DFT results

Calculations on CuBeGaSe3 [Cm] with an optimally tuned hybrid (PBE-based, with a spin-orbit correction) yield a computed excess of the least direct gap over the band gap, by the optimally tuned hybrid of 0.00 eV.
With an optimally tuned hybrid (PBE-based, with a spin-orbit correction), we obtain for double perovskite Ca2AlNbO6 a computed excess of the least direct gap over the band gap, by the optimally tuned hybrid of 0.08 eV.
Calculations on La3SnS6 [Cm] with an optimally tuned hybrid (PBE-based, with a spin-orbit correction) yield a computed excess of the least direct gap over the band gap, by the optimally tuned hybrid of 0.03 eV.
Calculations on ZnC2O4N4H6 [Pc] with an optimally tuned hybrid (PBE-based, with a spin-orbit correction) yield a computed excess of the least direct gap over the band gap, by the optimally tuned hybrid of 0.15 eV.